## baddeleyite-type hafnium(IV) oxide, P at the O position, defect charge +1, O site with CN = 3, C1 point symmetry
HSE06 at r2SCAN's lattice results
bond length r(P–O) in the defect centre: 1.763 angstrom